Simulation summary

Formula	System	Theory	Remark	Result
the intermediate in the aqueous cleavage of the In-N bond of [In(OH)3-NH2]⁻ (a cluster model of InN in an alkali) by H2O2 (keeping its O-O bond)	3 further explicit waters, etchant at 1 mol/L, a path on which the metal first binds the new group; at this point: with the bond whole and a new group other than water on the metal	B3LYP-D4/C-PCM	-	d(In–N) for the bond to the leaving group 2.296 Å
intermediate in the aqueous cleavage of the In-N bond of [In(OH)3-NH2]⁻ (a cluster model of InN in an alkali) by HF with H3O⁺	3 further explicit waters, etchant at 1 mol/L, its parts already together, a path on which the metal first binds the new group; at this point: with the bond whole and a new group other than water on the metal	B3LYP-D4/C-PCM	-	d(In–N) for the bond to the leaving group 2.284 Å; In-F bond length (entering group) 2.095 Å; new bond–leaving group bond angle 94 deg
second transition state for In–N bond cleavage by aqueous F⁻ in the InN cluster model In(OH)F(H2O)-NHIn(OH)2(H2O)	3 further explicit waters, etchant at 1 mol/L, a path on which the metal first binds the new group; at this point: In-N breaks	B3LYP-D4/C-PCM	-	d(In–N) for the bond to the leaving group 3.012 Å; magnitude of the unstable-mode frequency 137 cm^-1
gaseous In(NCO)2⁺	singlet, cation of: bis(isocyanato)indium	ωB97X-D3(BJ)	-	centre-to-ligand In–N distance 1.906 Å; angle subtended at In by two N atoms 168 deg
first transition state (TS1) for HF2⁻ attack on In(OH)2(H2O)-NHIn(OH)2(H2O) (a cluster representing InN) leading to In–N bond rupture in water	3 further explicit waters, etchant at 1 mol/L, a path on which the metal first binds the new group; at this point: In-F forms	B3LYP-D4/C-PCM	-	d(In–N) for the bond to the leaving group 2.177 Å; magnitude of the unstable-mode frequency 109 cm^-1; bond-forming In–F distance 2.808 Å; ∠(incoming group···central atom–leaving group) 152 deg
the second transition state in the aqueous cleavage of the In-N bond of [In(OH)3-NH2]⁻ (a cluster model of InN in an alkali) by HF2⁻	3 further explicit waters, etchant at 1 mol/L, a path on which the metal first binds the new group; at this point: In-F forms	B3LYP-D4/C-PCM	continuum solvation is poor at so high a charge	d(In–N) for the bond to the leaving group 2.286 Å; magnitude of the unstable-mode frequency 81 cm^-1; bond-forming In–F distance 2.960 Å; ∠(incoming group···central atom–leaving group) 71 deg
first transition state in the aqueous cleavage of the In-N bond of [In(OH)3-NH2]⁻ (a cluster model of InN in an alkali) by HF	3 further explicit waters, etchant at 1 mol/L, a path on which the metal first binds the new group; at this point: In-F forms	B3LYP-D4/C-PCM	-	d(In–N) for the bond to the leaving group 2.222 Å; magnitude of the unstable-mode frequency 97 cm^-1; bond-forming In–F distance 2.923 Å; ∠(incoming group···central atom–leaving group) 79 deg
first intermediate in the aqueous oxidation of the In-N bond of In(OH)2(H2O)-NH2 (a cluster model of InN) by Br2	3 further explicit waters, etchant at 1 mol/L, multistep oxidation; at this point: with the bond whole and no new group other than water on the metal	B3LYP-D4/C-PCM	-	d(In–N) for the bond to the leaving group 2.199 Å
gaseous In(NHMe)⁺	doublet, cation of: (methylamido)indium	ωB97X-D3(BJ)	-	In–N interatomic distance 2.469 Å
gaseous In(NMe2)⁺	doublet, cation of: (dimethylamido)indium	ωB97X-D3(BJ)	-	In–N interatomic distance 2.412 Å
gaseous In(NCO)3	name: tris(isocyanato)indium	ωB97X-D3(BJ)	-	centre-to-ligand In–N distance 1.997 Å; angle subtended at In by two N atoms 120 deg
the second transition state in the aqueous cleavage of the In-N bond of InCl2(H2O)-NH2 (a cluster model of InN) by HBr	3 further explicit waters, etchant at 1 mol/L, its parts already together, a path on which the metal first binds the new group; at this point: In-N breaks	B3LYP-D4/C-PCM	-	d(In–N) for the bond to the leaving group 3.024 Å; magnitude of the unstable-mode frequency 143 cm^-1